First-principles data

At the r2SCAN+rVV10 level, Cs3Ce3PaSe8 in R-3m shows a separation of the two highest valence bands in the VBM spin channel of 1.79 eV and a ΔE to VB top of opposite spin of 0.21 eV.